Simulation summary

tetragonal Cu2PS4 in I-42m, No. 121 by hybrid DFT (HSE06) → calculated band gap 0.00 eV
Cs2SiTe4 in C2/m by r2SCAN+rVV10 → shear modulus 5.3 GPa, Young's modulus 14.2 GPa, Poisson ratio 0.32, density 4.44 g/cm³, hydrostatic bulk modulus 13.3 GPa, universal anisotropy index 3.7
Pd3CuZn4 in P4/mmm by DFT (r2SCAN) → shear modulus 43.8 GPa, Young's modulus 120 GPa, Poisson ratio 0.37, density 9.86 g/cm³, hydrostatic bulk modulus 153 GPa, universal anisotropy index 5.3
tetragonal Zr3Ga2 in P4/mbm, No. 127 by DFT (r2SCAN) → permittivity at 633 nm (ε1) 1.4, permittivity at 633 nm (ε2) 11
monoclinic Ca2MgAu2 in C2/m, No. 12 by DFT (r2SCAN) → width of hyperbolic range 0.00 eV, mean interband ε2 from 800 to 2500 nm 38
monoclinic Na2CuFeO4 in P2/m, No. 10 by r2SCAN+U → hole mass (along b) 0.89 m_e, hole mass (along a) 5.7 m_e
rhombohedral CsBiSe2 in R-3m, No. 166 by hybrid DFT (HSE06) → calculated least direct gap 2.07 eV, calculated band gap with spin-orbit coupling 1.13 eV, calculated least direct gap with spin-orbit coupling 1.46 eV
trigonal Cs3Ac(AsO4)2 in P-3m1, No. 164 by DFT (r2SCAN) → mean Bader basin volume (Cs) 35.7 Å³, mean Bader basin volume (Ac) 22.2 Å³, mean Bader basin volume (As) 7.7 Å³, mean Bader basin volume (O) 18.5 Å³
RhVO4 in Pnc2 by DFT (r2SCAN) → r2SCAN gap without the coupling 0.24 eV
monoclinic K3LaSc2Te6 in C2/m, No. 12 by r2SCAN+rVV10 → electrons per atom (filled shells, Te 5s) 1.8, band centre from the valence band top (filled shells, Te 5s) -10.16 eV, electrons per atom (filled shells, Te 5p) 4.9, band centre from the valence band top (filled shells, Te 5p) -1.75 eV
orthorhombic SrYZn10 in Pmmm, No. 47 by DFT (r2SCAN) → interband ε2 (3 eV) 18, interband ε2 (5 eV) 5.3
rhombohedral Y3Cu7Al2 in R-3m, No. 166 by DFT (r2SCAN) → shear modulus 41.2 GPa, Young's modulus 109 GPa, Poisson ratio 0.32, density 6.55 g/cm³, hydrostatic bulk modulus 104 GPa, universal anisotropy index 0.20